1. clean W(110) vs. a-Si₃N₄, σ(NH₂) = 4.3 nm⁻², σ(NH) = 4.3 nm⁻², initial uptake of bis(ethylbenzene)molybdenum after the inhibitor aniline (100 Pa; a layer with a one-molecule gap in each cell wherever it stays), precursor at 10 Pa: transition-state theory on rev-vdW-DF2//r2SCAN+rVV10 (no better than guessing on published processes) (remark: this method missed its lab check on sticking probabilities; first steps on ideal surfaces, not a film's selectivity; one patch of a glass that a learned potential made; the slab has a lower form; this approach missed its lab check on selectivity; uptake on Si3N4 is rough; uptake on W(110) may be too high) lg of the substrate-to-substrate uptake rate ratio, W(110) divided by Si₃N₄, T = 150 °C 19.3, lg of the substrate-to-substrate uptake rate ratio, W(110) divided by Si₃N₄, T = 250 °C 16.9, lg of the substrate-to-substrate uptake rate ratio, W(110) divided by Si₃N₄, T = 350 °C 15.3